HSE06 on r2SCAN+rVV10 geometries run on vacuum-separated Hf0.5Zr0.5O2 (110) slab containing 2 cation planes and constructed from the tetragonal structure (space group P42/nmc), Miller indices w.r.t. a = 3.6, b = 3.6, c = 5.2 Å, alternating Hf/Zr planes, free in-plane lattice, areas normalized to the unrelaxed cut, clean (remark: not checked against measurements; the film left that phase as it relaxed, and what it became depends on the search) finished: slab energy in excess of the bulk crystal divided by the total area of both surfaces = 0.573 J m-2, E_rel (reference: bulk monoclinic P21/c) = 593.6 meV per cation, unsigned vacuum potential jump ΔV_vac between opposite faces = 0.00 eV